## tetragonal Ge2CO2 (I-4m2, No. 119), ε_biax = -0.8% in the (001) plane
HSE06@PBE results
calculated band gap: 2.80 eV

## rhombohedral ordered Sc0.75Ga0.25N (R-3m, No. 166), lattice fixed to that of Sc3InN4
HSEsol results
calculated band gap: 1.58 eV

## TaTi3Si4 (Pmmm), -3% uniaxial strain along [001]
PBEsol results
calculated band gap: 0.00 eV

## tetragonal Al2GaPAs2 (I-4m2, No. 119), external pressure of 2 GPa
r2SCAN results
calculated band gap: 1.69 eV

## monoclinic YGaIn2N4 (Pm, No. 6), +2% uniaxial strain parallel to [001]
GW (G0W0@PBE) results
calculated band gap: 1.12 eV

## tetragonal Ti2La3N3O4 (I-4m2, No. 119), -0.5% uniaxial strain parallel to [001]
PBE results
calculated band gap: 0.96 eV

## orthorhombic ordered Hf0.5Ti0.5O2 (P21212, No. 18), sheared by +3% between the [100] and [010] axes
HSE06 results
calculated band gap: 4.29 eV
measured: Hf0.5Ti0.5O2 (orthorhombic, Pbcn): optical gap 3.42 eV (film, annealed, indirect allowed transition, XPS Hf:Ti 0.38:0.62, optical absorption)

## monoclinic ordered Sc0.75Al0.25N (C2/m, No. 12)
PW91 results
calculated band gap: 0.36 eV

## ordered Hg0.5Zn0.5Cl2, two-dimensional crystal, uniaxial strain of +3% in the sheet plane, transverse to the shortest primitive vector
HSE06@PBE results
calculated band gap: 3.93 eV

## cubic GaNb3 (Pm-3n, No. 223), lattice fixed to that of V3Ga
MS2 results
calculated band gap: 0.00 eV
measured: unstrained GaNb3 (A15, Pm-3n): band gap 0 eV (a metal, no gap)

## monoclinic TiTaV2C4 (C2/m, No. 12)
PBE results
calculated band gap: 0.00 eV

## WMo7 (P2/m), +1.2% biaxial strain in the (100) plane
PBE results
calculated band gap: 0.00 eV